Calculated properties

r2SCAN + Boltzmann transport with a constant mean free path run on Y3Ru (Pnma, no. 62), after r2SCAN structural relaxation, unit cell with c < a < b (remark: not checked against measurements) finished: three-axis average of the transverse orbital MR at a field-mean free path product of 100 T nm = 4.6 %, three-axis average of the transverse orbital MR at a field-mean free path product of 1000 T nm = 100 %, orbital LMR at B × MFP = 100 T nm (mean of three axes) = 2.7 %, orbital LMR at B × MFP = 1000 T nm (mean of three axes) = 44 %